First-principles data

formula	space group	case	measured	theory	result
CsPuO4	Pmmm	-	-	r²SCAN	magnetization M 0.00 μ_B/atom
LuGeTaO6	P312	-	-	HSE06	atomic volume 11.9 Å^3/atom
AlYO	P4/nmm	-	-	PBE	mass per unit volume 3.71 g/cm3; decomposition energy (negative if stable) 182 meV atom⁻¹; cohesive energy of the solid 5.58 eV atom⁻¹; density of states at the Fermi level 0.38 per eV per atom
MgAl2S4	I-42m	no spin	-	r²SCAN	mass per unit volume 2.24 g/cm3; cohesive energy of the solid 4.33 eV atom⁻¹
MoCrO₄	I4₁md	double counting: following, kelvin: 600	-	PBEsol+DMFT at 600 K	proportion of states on the magnetic ions at that gap's poorer edge 76 %
Tl₂SeO₄	P3̄m1	-	-	r2SCAN+rVV10	K0 33 GPa
YTlTe₂	I4/mcm	-	-	r²SCAN	formation enthalpy -1.04 eV atom⁻¹
AgBr₂	C2/m	-	-	HSEsol	formation enthalpy -0.29 eV atom⁻¹
TaNaSe₂	P6̄m2	-	-	HSE06 with spin-orbit coupling	ΔEg (smallest vertical gap minus band gap, HSE06 with SOC) 0.72 eV; HSE06 band gap reduction due to spin-orbit coupling 0.15 eV
Cd2P3I	C2/c	-	-	r2SCAN+rVV10	formation enthalpy -0.33 eV atom⁻¹
NbPbS₂	P6₃/mmc	-	-	r²SCAN	atomic volume 22.0 Å^3/atom
LiRb₃S₂	Ibam	-	-	r²SCAN	mass per unit volume 2.53 g/cm3; decomposition energy (negative if stable) 109 meV atom⁻¹; cohesive energy of the solid 2.81 eV atom⁻¹
Pd₃OsRe₄	P6̄m2	(0001) surface plane	-	r²SCAN	surface energy 1.46 J/m²
RbCrH4	R3m	-	-	r²SCAN	magnetization M 0.00 μ_B/atom
FeCoF₆	P2₁/c	-	-	r2SCAN+U	magnetization M 0.12 μ_B/atom
PbSeO₃	P2₁/c	-	PbSeO3 (monoclinic, P21/m): density 7 g/cm³ (298 K)	PBE	mass per unit volume 6.26 g/cm3; decomposition energy (negative if stable) 7 meV atom⁻¹; cohesive energy of the solid 4.02 eV atom⁻¹
FeCu₆O₈	Fm3̄m	-	-	r²SCAN	mass per unit volume 5.10 g/cm3; decomposition energy (negative if stable) 50 meV atom⁻¹; cohesive energy of the solid 4.23 eV atom⁻¹; density of states at the Fermi level 0.07 per eV per atom
NaOH·2H₂O	P4mm	-	-	r2SCAN+rVV10	magnetization M 0.00 μ_B/atom
In₃Pd₄Ce	P4/mmm	-	-	PBE	mass per unit volume 9.66 g/cm3; decomposition energy (negative if stable) 94 meV atom⁻¹; cohesive energy of the solid 3.81 eV atom⁻¹; density of states at the Fermi level 1.29 per eV per atom
TaTi₂S₆	P3̄1m	-	-	r2SCAN+rVV10	formation enthalpy -1.42 eV atom⁻¹
EuMoN2	R-3m	-	-	PBE	atomic volume 12.3 Å^3/atom
Fe₃O₆B	P6₃/m	transition: Néel	-	r2SCAN linear response	mean-field Néel temperature T_N from linear-response theory 985 K
Cs5Nb2S4Cl9	Immm	-	-	PBE	formation enthalpy -1.57 eV atom⁻¹
Pd₂CuNa₆O₆	C2/m	-	-	r²SCAN	mass per unit volume 4.25 g/cm3; decomposition energy (negative if stable) -2 meV atom⁻¹; cohesive energy of the solid 3.61 eV atom⁻¹